{"compound": "c-In₂O₃", "system": "Cl interstitial", "method": "DD-RSH-CAM", "distance from the Cl atom to its nearest neighbour, O (charge +3) [Å]": 1.55, "distance from the Cl atom to its nearest neighbour, O (charge +1) [Å]": 1.80, "distance from the Cl atom to its nearest neighbour, In (charge -1) [Å]": 2.45}
{"compound": "YAG (Y₃Al₅O₁₂)", "space_group": "Ia-3d, cubic", "system": "Cl interstitial", "method": "DFT (r2SCAN)", "remark": "this charge state isn't settled", "distance from the Cl atom to its nearest neighbour, O (charge +3) [Å]": 1.64, "distance from the Cl atom to its nearest neighbour, O (charge +1) [Å]": 1.70, "distance from the Cl atom to its nearest neighbour, Al (charge 0) [Å]": 2.17}